Calculated properties

## TlAlOS [Pca21]
r2SCAN+rVV10 results
electron effective mass along the a axis: 0.36 mₑ
electron effective mass along c: 0.48 mₑ
electron m* (∥ b): 37 mₑ

## C20H16FeN6O10 [P-1]
r2SCAN+rVV10 results
electron m* at 17° relative to the c axis: 2.5 mₑ
effective electron mass at 16° to the [1−10] direction: 6.8 mₑ
effective electron mass at 14° to the [110] direction: 11 mₑ

## K3NdSm2Te6 [C2/m]
r2SCAN+rVV10 results
electron m* (∥ b): 0.41 mₑ
electron effective mass along the a axis: 0.41 mₑ
conduction-band effective mass normal to the (001) plane: 0.71 mₑ

## SrEu(CN2)Cl2 [Cm]
r2SCAN results
electron m* (∥ b): 0.51 mₑ
effective electron mass m*_e (∥ [101]): 0.64 mₑ
effective electron mass at 17° to the [10−1] direction: 0.84 mₑ

## ErBiGeO5 [Pbca]
r2SCAN results
electron effective mass along c: 0.50 mₑ
electron m* (∥ b): 0.57 mₑ
electron effective mass along the a axis: 0.59 mₑ

## C2H2O4·2H2O [P21/c]
r2SCAN+rVV10 results
electron m* (∥ b): 2.1 mₑ
electron effective mass along the a axis: 3.7 mₑ

## CsFeTi2O6 [C2/c]
r2SCAN+U results
electron m* (∥ b): 2.3 mₑ
effective electron mass at 6° to the [10−1] direction: 3.7 mₑ
effective electron mass at 16° to the [101] direction: 5.3 mₑ

## Bi2S6O21 [P-1]
r2SCAN+rVV10 results
conduction-band effective mass 23° off the ac-plane normal: 1.2 mₑ
effective electron mass at 19° to the [011] direction: 4.1 mₑ
effective mass of conduction electrons along a direction inclined 8° to the reciprocal lattice vector a*: 6.6 mₑ

## CsLi2TaSe4 [Ama2]
r2SCAN+rVV10 results
electron effective mass along c: 1.3 mₑ
electron effective mass along the a axis: 2.3 mₑ
electron m* (∥ b): 3.9 mₑ

## BeIn2Cl4 [I-42m]
r2SCAN+rVV10 results
ab-plane effective electron mass: 0.77 mₑ
electron effective mass along c: 0.023 mₑ

## EuCuSF [P4/nmm]
r2SCAN results
ab-plane effective electron mass: 0.30 mₑ
electron effective mass along c: 0.43 mₑ

## K2ZnSiO4 [Pca21]
r2SCAN results
electron effective mass along the a axis: 0.45 mₑ
electron m* (∥ b): 0.45 mₑ
electron effective mass along c: 0.46 mₑ

## YRhO3 [Cmcm]
r2SCAN results
electron effective mass along the a axis: 1.0 mₑ
electron m* (∥ b): 1.2 mₑ
electron effective mass along c: 8.6 mₑ

## C12H24MnN10O8 [P-1]
r2SCAN+rVV10 results
effective mass of electrons at an angle of 18° to the crystallographic a axis: 4.2 mₑ
effective mass of electrons at an angle of 12° to the normal of the ab plane: 9.1 mₑ
conduction-band effective mass 18° off the ac-plane normal: 12 mₑ

## niobium(V) oxynitride [C2/m]
r2SCAN results
electron m* (∥ b): 0.75 mₑ
electron m* at 19° relative to the c axis: 3.8 mₑ
effective mass of conduction electrons along a direction inclined 19° to the reciprocal lattice vector a*: 5.7 mₑ

## PrTbH2Cl4 [P-6m2]
r2SCAN+rVV10 results
ab-plane effective electron mass: 2.1 mₑ

## Ca2MnI6 [R-3]
r2SCAN+U+rVV10 results
ab-plane effective electron mass: 1.1 mₑ

## Gd2TeO6 [P212121]
r2SCAN results
electron effective mass along the a axis: 0.64 mₑ
electron m* (∥ b): 0.69 mₑ
electron effective mass along c: 0.70 mₑ

## CaEu2(BO3)2 [C2/m]
r2SCAN results
effective mass of electrons at an angle of 4° to the normal of the ab plane: 0.60 mₑ
effective mass of electrons at an angle of 4° to the crystallographic a axis: 0.79 mₑ
electron m* (∥ b): 0.94 mₑ

## CsYZnTe2Se [Cmcm]
r2SCAN+rVV10 results
electron effective mass along the a axis: 0.26 mₑ
electron effective mass along c: 0.73 mₑ
electron m* (∥ b): 2.1 mₑ

## K3SiH7 [C2/m]
r2SCAN results
electron m* (∥ b): 0.59 mₑ
electron effective mass along the a axis: 0.70 mₑ
conduction-band effective mass normal to the (001) plane: 0.91 mₑ

## Li5BiO5 [C2/m]
r2SCAN results
effective mass of electrons at an angle of 4° to the normal of the ab plane: 0.51 mₑ
electron m* (∥ b): 0.55 mₑ
effective mass of electrons at an angle of 4° to the crystallographic a axis: 0.83 mₑ

## CoMnO4 [Pmc21]
r2SCAN+U+rVV10 results
electron effective mass along the a axis: 1.1 mₑ
electron m* (∥ b): 1.4 mₑ
electron effective mass along c: 1.9 mₑ

## Zn2FeNpO6 [P-1]
r2SCAN+U results
effective mass of electrons at an angle of 13° to the normal of the ab plane: 3.6 mₑ
effective electron mass at 18° to the [1−10] direction: 4.1 mₑ
effective electron mass at 13° to the [110] direction: 4.5 mₑ